We ran r2SCAN+rVV10 on As2 Eu3 S8 in No. 167 and found that its me* in the ab plane is 4.5 m0 and its conduction-band effective mass along c is 0.97 m0.
When O7 S3 Si2 Tm4 in No. 141 is calculated with r²SCAN, the me* in the ab plane is 1.6 m0 and the conduction-band effective mass along c is 0.92 m0.
When Ag2InAsTe4 in I-4 is calculated with r2SCAN+rVV10, the me* in the ab plane is 0.42 m0 and the conduction-band effective mass along c is 0.30 m0.
We ran r2SCAN+rVV10 on Rb1 Se4 Tl2 U1 in No. 10 and found that its electron m* (∥ b) is 3.0 m0 and its electron effective mass perpendicular to the bc plane is 17 m0.
When SrZnPuO5 in C2/c is calculated with r²SCAN, the effective electron mass at 2° to the c direction is 3.8 m0, the electron m* (∥ b) is 8.8 m0 and the effective mass of conduction electrons along a direction inclined 2° to the reciprocal lattice vector a* is 20 m0.
When YScH2Br4 in P-6m2 is calculated with r2SCAN+rVV10, the me* in the ab plane is 4.2 m0 and the conduction-band effective mass along c is 18 m0.
When O3 P1 Rb2 in No. 12 is calculated with r²SCAN, the electron effective mass along a is 0.63 m0, the electron m* (∥ b) is 0.77 m0 and the effective mass of electrons along the ab-plane normal is 1.8 m0.
When zircon-type LuAsO4 is calculated with r²SCAN, the me* in the ab plane is 0.47 m0 and the conduction-band effective mass along c is 0.40 m0.
We ran r²SCAN on F4 Li1 Tl1 in No. 88 and found that its me* in the ab plane is 0.65 m0 and its conduction-band effective mass along c is 0.47 m0.
We ran r2SCAN+rVV10 on Cs3 Nb1 S3 Te1 in No. 160 and found that its me* in the ab plane is 1.6 m0 and its conduction-band effective mass along c is 1.0 m0.
We ran r²SCAN on Li1 S2 Tl1 in No. 122 and found that its me* in the ab plane is 0.31 m0 and its conduction-band effective mass along c is 0.37 m0.
We ran r²SCAN on Fe1 Pd1 Sn2 Ta2 in No. 122 and found that its me* in the ab plane is 0.92 m0 and its conduction-band effective mass along c is 1.2 m0.
When K3 Pm2 Se6 Tb1 in No. 12 is calculated with r2SCAN+rVV10, the electron effective mass along a is 0.46 m0, the electron m* (∥ b) is 0.46 m0 and the effective mass of electrons along the ab-plane normal is 0.72 m0.
When CaLa2Se4 in Cmcm is calculated with r2SCAN+rVV10, the electron effective mass along a is 0.38 m0, the electron m* (∥ b) is 1.1 m0 and the conduction-band effective mass along c is 2.4 m0.
We ran r2SCAN+rVV10 on C9H6N2OS2 in No. 2 and found that its conduction-band effective mass at 2° to the b direction is 1.2 m0, its effective mass of conduction electrons along a direction inclined 2° to the reciprocal lattice vector a* is 7.2 m0 and its me* at 2° from the ab-plane normal is 32 m0.
When Ba2 Cl1 H2 I1 O2 in No. 156 is calculated with r²SCAN, the me* in the ab plane is 0.51 m0 and the conduction-band effective mass along c is 0.41 m0.